First-principles data

With PBE+D3(BJ), we obtain for orthorhombic MoW₃S₈ (space group Imm2) (uniaxially strained by +1.2% along [001]) an energy relative to the unstrained cell of 1.710 meV/atom and a uniaxial stress, positive in tension of 2.725 GPa.

With SevenNet-0 (machine-learned potential), we obtain for Cd2HgZnTe4 (space group P3m1) a volume of 35 Å³ per atom.

With PBEsol, we obtain for trigonal Sc₂AlN₃ (space group P3̄m1) (uniaxially strained by +1% along [11̄00]) a mean transverse strain of -0.206 %.

With LDA, we obtain for MoNbS4 (space group P-6m2) a volume of 17 Å³ per atom.

Calculations on rhombohedral TiTa₃NbC₅ (space group R3m) (uniaxially strained by -2% along [0001]) with PBEsol yield a density of states within about 0.2 eV of the Fermi level of 0.286 states/eV per atom, an energy relative to the unstrained cell of 6.369 meV/atom and a uniaxial stress, positive in tension of -9.355 GPa.

Calculations on tetragonal GeSnO₄ (space group P4̄2₁m) with PBEsol yield a density of 6.555 g/cm³, a mean distance to the nearest neighbour of 1.927 Å, a lattice constant a of 4.599 Å, a lattice constant c of 6.117 Å and a mean distance from the Sn site to its 6 nearest neighbours of 2.053 Å.

With HSE06@PBE, we obtain for monoclinic HfSnGe₄Si₂O₁₆ (space group C2/m) (shear strain of +4.5% between the [001] and [010] directions) a calculated smallest direct gap of 4.006 eV.

Calculations on orthorhombic MnFe₂Ni₅ (space group C222) with MACE-MPA-0 (machine-learned potential) yield a lowest optical phonon at the zone centre (negative if imaginary) of 119.9 cm⁻¹.